First-principles data

compound & symmetry & system & theory & remark & result \\
\hline
TiSi2 & Cmcm & Ti-Si divacancy & r2SCAN meta-GGA & this method missed its lab check on diffusion in compounds; a lower path may exist & migration barrier (along a) 2.20 eV; activation energy of diffusion, formation plus migration (along a, stoichiometric crystal at 300 °C) 4.18 eV; migration barrier (along b) 3.13 eV; activation energy of diffusion, formation plus migration (along b, stoichiometric crystal at 300 °C) 5.12 eV; migration barrier (along c) 2.23 eV; activation energy of diffusion, formation plus migration (along c, stoichiometric crystal at 300 °C) 4.22 eV \\
bare TiN(100) surface & - & reaction [C5H4N]* + Ru(PhEt)(Et-chd) → [C5H4N]Ru(PhEt)* + Et-chd (Ru(PhEt)(Et-chd) = (1-ethyl-1,4-cyclohexadiene)(ethylbenzene)ruthenium) at a full inhibitor layer of pyridine (bound by pyridine → C5H4N* + ½ H2; 4.5 per nm²), 10 Pa gas pressure, 1.78 nm² cell & transition-state theory on rev-vdW-DF2//r²SCAN+rVV10 & not checked against measurements; from a constrained structure, not a true saddle; with estimated vibrations & log10 of the reaction probability per collision (250 °C) -60.9 \\
polar Pca2₁ ZrO$_2$ containing Ca on 3.12% of cation sites together with compensating O-site vacancies on 1.56% of O sites & - & (001)-oriented film at -2% epitaxial strain, biaxial, one Zr$_{31}$CaO$_{63}$ special quasirandom structure, uniform switching in which polar layers become spacers and vice versa & r²SCAN+rVV10 & - & volume per cation site (at the transition state) 33.17 Å³; computed band gap (at the transition state) 4.12 eV \\
W$_2$N & I4$_1$/amd, tetragonal & randomly distributed Cl_N substitutional defects, concentration 19% on the nitrogen sublattice, 6.2 per 100 sites overall, frozen ions, orientationally averaged & LDA + Kubo-Greenwood on PBEsol geometries & not checked against measurements; the lattice partly rebuilt itself on relaxing; a cell changed shape, which a film might not allow; not fully relaxed & residual resistivity 141 μΩ cm; residual resistivity per defect concentration 23 μΩ cm per % of sites \\
3C-SiC & F-43m & Ir on C's site, charge +1, no free-carrier scattering, 1e20 defects/cm³ & HSE06 (partly with r²SCAN force constants) + T-matrix and Boltzmann transport & the same calculation in r2SCAN missed its lab check on dopants that give free carriers; the defect's scattering is probably a little low; from a small supercell, whose images affect the defect strongly & reduction of the lattice thermal conductivity at 300 K 69 %; added thermal resistivity at 300 K 4.0 m K/kW \\
rock-salt MgO & - & Pd$_{\mathrm{Mg}}$, most stable configuration of each charge state & DD-r²SCAN & not checked against measurements & relaxation volume (charge 0) 5.6 Å³ \\
Ir(CH$_2$CHCH)(CO)$_3$(ads) → Ir(CO)$_3$(ads) + CH$_2$CHCH(ads) on Ir(211) & - & - & r²SCAN+rVV10//rev-vdW-DF2 & the same calculation in rev-vdW-DF2 missed its lab check; the barrier may be far too high, as the path may not begin at the reactant's lowest pose; only an estimate, as no saddle converged & activation barrier from the adsorbed reactant 0.65 eV \\
intermediate species formed as AlCl3 and N2H4 undergo gas-phase protonolysis to Al(NH2NH)Cl2 and HCl & - & singlet, whose only reacting bonds are the old H-N and the new Al-N, off the path & ωB97X-D3(BJ) & - & H-Cl distance (bond that the reaction forms) 1.94 Å; H-Cl Mayer bond order (bond that the reaction forms) 0.29 \\
gas-phase dissociative ionization e⁻ + GeH2(py) → GeH2⁺ (as loosely held pieces) + pyridine + 2 e⁻ & - & py: pyridine & PBE0-D3(BJ)//ωB97X-D3(BJ) & not checked against measurements & thermochemical threshold energy at 0 K 9.92 eV \\
Si(110):H with one Si–H bond per top-layer atom & - & reaction Si-H* + BCl3 → Si-BCl2* + HCl, simulation cell cross-section 1.25 nm² & HSE06-D3(BJ)//r²SCAN+rVV10 & r2SCAN+rVV10 missed its lab check on barriers & activation barrier (from the adsorbed state) 1.91 eV; transition-state energy (relative to the separated reactants) 1.54 eV \\
(101)-oriented α-cristobalite SiO$_2$ with 4.9 × 10¹⁴ surface NH$_2$ groups/cm² & - & C atom (in C9H24HfN3; bonded to 3 H and C; one of 3 alike) of the adsorbed product of the step N-H* + Hf(NEtMe)4 → N-Hf(NEtMe)3* + HNEtMe, adsorbed at a surface density of 0.61 × 10¹⁴ per cm² & r²SCAN+rVV10 & one of several forms of this termination; the surface is metastable, as it has a lower form; the product may have lower forms & bond length C-H 1.09 Å; bond length C-C 1.52 Å; height above the adsorbate-free surface's top heavy atom 1.4 Å \\
beta-Si$_3$N$_4$(0001) initially bearing 6.0 × 10¹⁴ F/cm² and 6.0 × 10¹⁴ NH/cm², with one N replaced by 3 F at each of 1.3 × 10¹⁴ sites/cm² & - & removal of one surface atom as SiF4(g), 1.50 nm^2 surface supercell & RPBE//r²SCAN+rVV10 & not checked against measurements; a rebuilt layer, which a real surface needn't reach; an upper bound & removal energy (at the easiest site found, with any ligands taken from the surface) 2.51 eV \\
unsupported (111) nanosheet comprising 5 cationic layers of m-Hf$_{0.5}$Zr$_{0.5}$O$_2$ (P21/c) & - & alternating Hf/Zr layers, coverage of 6 H$_2$O per 49 Å² surface cell on each side & r²SCAN+rVV10 & not checked against measurements; some molecules are loosely bound and turn easily; sensitive to the arrangement of H & mean bond length of O bound to 3 cations (at the face with the lower vacuum level) 2.11 Å; mean Bader charge of O bound to 3 cations (at the face with the lower vacuum level) -1.31 e; mean bond length of O bound to 4 cations (at the face with the lower vacuum level) 2.18 Å; mean Bader charge of O bound to 4 cations (at the face with the lower vacuum level) -1.35 e; mean bond length of OH bound to 1 cation (at the face with the lower vacuum level) 2.19 Å; mean Bader charge of OH bound to 1 cation (at the face with the lower vacuum level) -0.70 e \\
Al$_3$Ti(1 0 2) & I4/mmm, tetragonal & axes: 3.8 × 3.8 × 8.6 Å & optB88-vdW//rev-vdW-DF2 & not checked against measurements & surface energy 1.94 J/m2 \\
amorphous In-Ga-Zn oxide (In:Ga:Zn = 2:2:1) & - & Ga atom (bonded to 4 O; 2.96 Å from the defect) at interstitial H (charge +1; as a hydroxyl; nearest metals In at 2.3 Å, In at 2.6 Å, In at 2.7 Å, In at 2.7 Å and Ga at 3.0 Å) & r2SCAN meta-GGA & not checked against measurements; a learned potential made the glass; includes a lasting rearrangement of the glass; without the cell's charged background, about 0.2 eV higher per unit of positive charge; with the core hole its sign may differ & initial-state Ga 1s binding-energy shift (relative to its element's mean in the defect-free film) 0.32 eV; initial-state Ga 1s binding-energy shift (relative to the same atom without the defect) 0.01 eV \\
near-interface Ga dangling bond backed by three N, SiO$_2$ on the polar faces of GaN & - & 0.7 Å into the GaN from interface 1, the Ga face, (0001), of GaN against SiO2, total charge 0, reaction: Ga-H + H2O → Ga-OH + H2 & HSE06 hybrid DFT & one path at one site in one model; an end point may not be fully relaxed; more than one step, with one saddle converged; not checked against measurements & energy of the transition state relative to the neutral passivated site alone and H2O in the gas 1.08 eV \\